Hf on Si's site near the interface of monoclinic HfO2(001) on amorphous SiO2, 0.9 Å into the amorphous SiO2 from interface 2, at a site bonded to 4 O; HSE06 (remark: one site in one model; this method missed its lab check); (0/-1) charge transition level above the VBM of monoclinic HfO2: 5.59 eV; thermodynamic transition level (0/-1) below the monoclinic HfO2 CBM: 0.09 eV; trap energy E_T − E_V for the 0/-1 transition, with respect to the a-SiO2 valence band: 6.20 eV; E_CBM(a-SiO2) − ε(0/-1): 1.27 eV